Calculated properties

Q: What does PBEsol give for Cd3PBrI2 (Pm) (+1.5% uniaxial strain along [010], other dimensions held) (remark: without LO-TO splitting)?
A: The highest zone-center phonon is 342 cm-1.

Task: estimate the PET-OMat-S (machine-learned potential) result for intermetallic Mo3Ni2 (C2/m) (on the lattice of Fe3Ni2) (remark: without LO-TO splitting).
Answer: highest zone-center phonon 384 cm-1

Q: What does PET-OMat-S (machine-learned potential) give for the lithium rhodium selenide LiRhSe2 (P-3m1)?
A: The bulk modulus is 55 GPa.

Task: estimate the PBEsol result for intermetallic YCuZn (Cmcm) (on the lattice of YPdZn).
Answer: resistivity at 300 K 32 μΩ cm

Q: What does PBEsol+D3 give for the sodium gold hydride Na2AuH5 (I4mm)?
A: The bulk modulus is 23 GPa.

Q: What does HSE06 give for ZnP (P-1) (remark: doubtful: it includes the strain energy of another functional's geometry)?
A: The formation energy is -0.2 eV/atom.

Task: estimate the r2SCAN+SOC result for In2GaAlAs3P (Cm).
Answer: volume 25 Å³/atom

Task: estimate the HISS result for intermetallic MgTaCo2 (P4/mmm).
Answer: density of states within about 0.2 eV of the Fermi level 0.363 states/eV per atom, spin polarisation near the Fermi level -14.80 % and largest spin moment on one atom 1.719 μB

Task: estimate the r2SCAN+rVV10 result for theta-manganese mononitride (I4/mmm) (+1.5% uniaxial strain along [110]).
Answer: volume 9 Å³/atom

Task: estimate the HSE06 result for Sc6AsP2S3 (C2/m).
Answer: formation energy -1.9 eV/atom

Task: estimate the HSE06 result for intermetallic AuAgCu (I4mm).
Answer: volume 16 Å³/atom

Task: estimate the r2SCAN result for Al5As2Sb3 (R-3m) (remark: without LO-TO splitting).
Answer: highest zone-center phonon 292 cm-1

Q: What does HISS give for CsRb2NbSe3Te (Cm) (+3% uniaxial strain along [010])?
A: The calculated smallest direct gap is 2.934 eV, the energy relative to the unstrained cell is 1.439 meV/atom and the uniaxial stress, positive in tension is 0.365 GPa.

Q: What does PBEsol give for Au3SiF7 (Cm)?
A: The density is 6.280 g/cm³, the mean distance to the nearest neighbour is 1.858 Å, the lattice constant a is 11.22 Å, the lattice constant b is 6.072 Å, the lattice constant c is 7.901 Å and the β of the conventional cell is 132.4 °.

Q: What does PBEsol give for intermetallic Zr2Au3Ag (P4mm)?
A: The density is 13.35 g/cm³, the mean distance to the nearest neighbour is 2.871 Å, the lattice constant a is 3.538 Å, the lattice constant c is 8.753 Å and the mean distance from the Zr site to its 10 nearest neighbours is 2.905 Å.

Q: What does HSE06 give for the indium copper oxide InCu3O2 (R-3m) (remark: doubtful: it includes the strain energy of another functional's geometry)?
A: The formation energy is -0.4 eV/atom.

Task: estimate the r2SCAN result for K2HgBr3Cl (Cm).
Answer: volume 33 Å³/atom

Q: What does LDA (VWN) give for TiReSSe3 (P3m1)?
A: The density of states within about 0.2 eV of the Fermi level is 0.824 states/eV per atom and the largest spin moment on one atom is 0.000 μB.

Task: estimate the PET-MAD-S 1.6 (machine-learned potential) result for Cd2Hg4STe5 (P3m1) (+1.5% uniaxial strain along [1-100]) (remark: without LO-TO splitting).
Answer: highest zone-center phonon 256 cm-1

Task: estimate the r2SCAN result for L10 FePt (P4/mmm) (at 3 GPa).
Answer: lowest optical phonon at the zone centre (negative if imaginary) 166.8 cm⁻¹

Q: What does r2SCAN give for intermetallic Ti3Mn2Fe (P4/mmm) (+3% biaxial strain in the (001) plane, other dimensions held) (remark: doubtful)?
A: The lowest optical phonon at the zone centre (negative if imaginary) is 93.18 cm⁻¹.

Task: estimate the r2SCAN result for the beryllium mercury selenide BeHg4Se5 (I-4) (remark: without LO-TO splitting).
Answer: highest zone-center phonon 436 cm-1

Task: estimate the PBEsol+DMFT result for ZrCo2P2 (P-3m1) (+3% uniaxial strain along [11-20]).
Answer: calculated band gap 0.0 eV

Q: What does HSE06 give for Cu2InGaSeTe3 (P1) (at 6 GPa)?
A: The volume is 25 Å³/atom.

Task: estimate the HSEsol result for MgZrZn (P4/nmm).
Answer: volume 19 Å³/atom

Q: What does PBEsol give for intermetallic ZnGa3 (P-6m2) (on the lattice of ZnAl3) (remark: without LO-TO splitting)?
A: The highest zone-center phonon is 189 cm-1.

Task: estimate the HSE06 result for Cs3Rb3Cl2Br4 (C2).
Answer: density 3.288 g/cm³, mean distance to the nearest neighbour 3.463 Å, lattice constant a 8.641 Å, lattice constant b 15.01 Å, lattice constant c 8.637 Å and β of the conventional cell 109.5 °

Q: What does LDA give for Te2P2Se (C2/m)?
A: The volume is 23 Å³/atom.

Task: estimate the PBEsol result for the hafnium ruthenium telluride HfRuTe (F-43m) (remark: doubtful: the gap is so narrow that the bands may be inverted).
Answer: electron effective mass 0.14 m_e

Task: estimate the PET-OMat-S (machine-learned potential) result for TaNb3AsBi3 (Pmm2) (remark: without LO-TO splitting).
Answer: highest zone-center phonon 233 cm-1

Task: estimate the LDA result for NbSe (P63/mmc) (on the lattice of NbS).
Answer: density of states within about 0.2 eV of the Fermi level 0.583 states/eV per atom and mean Fermi velocity 5.704 10⁵ m/s

Q: What does rev-vdW-DF2 give for the cesium rubidium potassium sulfide CsRb2KS2 (P-4m2) (+3.6% uniaxial strain along [100], other dimensions held)?
A: The energy relative to the unstrained cell is 3.652 meV/atom and the uniaxial stress, positive in tension is 0.868 GPa.